Simulation summary

crystal & symmetry & system & theory & remark & result & experiment \\
\hline
rhombohedral DyZnPO & R-3m, rhombohedral & - & DFT-HSE06 & - & density 6.93 g/cm³; E$_{compound}$ − E$_{competing}$ phases -33 meV per atom & - \\
monoclinic CdHCl$_{3}$ & P2$_{1}$, monoclinic & - & r²SCAN+rVV10 & - & V/N 22.7 Å^3/atom & - \\
chalcopyrite CuAlSe$_{2}$ & I-42d, tetragonal & neutral selenium vacancy & DFT-r2SCAN & - & change in total supercell magnetisation on introducing a vacancy 0.00 μ_B & - \\
tetragonal Zr$_{3}$Te & I-4, tetragonal & - & DFT-r2SCAN & - & E$_{f}$ -0.58 eV atom⁻¹ & - \\
tetragonal ordered CdTe$_{0.8}$S$_{0.2}$ & I-4, tetragonal & - & DFT-r2SCAN & - & ion-clamped dielectric constant (r²SCAN) 7.18 & - \\
orthorhombic LuNiGa$_{4}$ & Cmcm, orthorhombic & (150) face, treated as non-magnetic & DFT-r2SCAN & - & work function 4.24 eV & - \\
triclinic Ba$_{8}$Rh$_{7}$SbF$_{40}$ & P-1, triclinic & - & DFT-r2SCAN & - & density 5.52 g/cm³; E$_{compound}$ − E$_{competing}$ phases 88 meV per atom; atomization energy per atom 4.51 eV atom⁻¹ & - \\
quartz-type BAsO$_{4}$ & - & - & DFT-r2SCAN & - & rigidity modulus 66 GPa; E 157 GPa & - \\
cubic TiIr$_{7}$ & Fm-3m, cubic & (110) face & DFT-r2SCAN & - & work function 4.81 eV & - \\
monoclinic CaAgZn & C2/m, monoclinic & (31-2) face & r²SCAN+rVV10 & - & work function 3.39 eV & - \\
tetragonal SrMg$_{7}$Ni$_{16}$O$_{32}$ & I-42m, tetragonal & - & r²SCAN+U & - & rigidity modulus 52 GPa; E 141 GPa & - \\
monoclinic CsDy(C$_{2}$O$_{4}$)(SO$_{4}$)·H$_{2}$O & P2$_{1}$/c, monoclinic & - & DFT-r2SCAN & - & density 3.86 g/cm³; E$_{compound}$ − E$_{competing}$ phases 14 meV per atom & - \\
RhNb9S20 & P-1 & - & r²SCAN+rVV10 & - & V/N 19.6 Å^3/atom & - \\
stibnite Sb$_{2}$S$_{3}$ & Pnma, orthorhombic & - & DFT-r2SCAN & - & ion-clamped dielectric constant (r²SCAN) 11.14 & electronic permittivity 7.2 (orthorhombic, in the basal plane) \\
rhombohedral Ba$_{9}$Y$_{2}$Si$_{6}$O$_{24}$ & R-3, rhombohedral & - & r²SCAN+rVV10 & - & rigidity modulus 50 GPa; E 125 GPa & - \\
Ba4InI3 & P2/c & (110) surface & r²SCAN+rVV10 & - & surface energy per unit area 0.38 J/m² & - \\
half-Heusler LiInSn & - & - & DFT-r2SCAN & - & rigidity modulus 28 GPa; E 68 GPa & - \\
ScTiN2 & C2/m & - & DFT-r2SCAN & - & E$_{f}$ -2.05 eV atom⁻¹ & - \\
C15 ZrNi$_{2}$ & - & (311) face, treated as non-magnetic & DFT-r2SCAN & - & work function 4.08 eV & - \\
Ta2NbS6 & C2/m & - & r²SCAN+D4 & - & rigidity modulus 24 GPa; E 61 GPa & - \\
Co6Si2B & P-62m & - & DFT-r2SCAN & - & E$_{f}$ -0.24 eV atom⁻¹ & - \\
La3Cu3Bi4 & I-43d & - & r²SCAN+rVV10 & - & net magnetic moment μ 0.00 μB per atom & - \\
tetragonal Ba$_{3}$SnO$_{5}$ & I4/mcm, tetragonal & - & DFT-r2SCAN & - & rigidity modulus 36 GPa; E 91 GPa & - \\
monoclinic Cu$_{2}$HgGeSeS$_{3}$ & Cm, monoclinic & - & derived from HSE06, and from the study of doping limits (r²SCAN, against HSE06's band edges) & - & energy span from the hole-doping limit to the electron-doping limit 0.70 eV & - \\
orthorhombic NiPdTe & Pnma, orthorhombic & (111) face, treated as non-magnetic & DFT-r2SCAN & - & work function 4.78 eV & - \\
DyPd4P2 & P4_2/mnm & - & DFT-r2SCAN & 4f moments left out & net magnetic moment μ 0.00 μB per atom & - \\
cubic Y$_{12}$Ni$_{6}$Cd & Im-3, cubic & (110) face & RPBE & on (110), O next to Y, H to Ni and Y & DFT-RPBE energy of side-by-side H$_{2}$O dissociation products -2.84 eV & - \\
tetragonal ScZr$_{2}$In & I4/mmm, tetragonal & - & DFT-r2SCAN & - & maximum local magnetic moment 0.26 μ_B; magnetization 0.00 T; magnitude of the spin polarization at the Fermi level 0.00 %; E(lowest non-FM order) − E(FM) -14 meV per magnetic atom & - \\
tetragonal Ca$_{2}$OSe & P4/nmm, tetragonal & - & DFT-HSE06 & - & calculated minimum direct band gap 3.49 eV & - \\
tetragonal MnGaGe & P4/nmm, tetragonal & (111) face & DFT-r2SCAN & - & surface energy per unit area 0.93 J/m² & - \\
triclinic Lu$_{8}$PdGe$_{3}$O$_{20}$ & P1, triclinic & - & DFT-r2SCAN & - & rigidity modulus 58 GPa; E 147 GPa & - \\
Cu2CdSiTe2S2 & Fmm2 & - & DFT-r2SCAN & - & E$_{f}$ -0.38 eV atom⁻¹ & - \\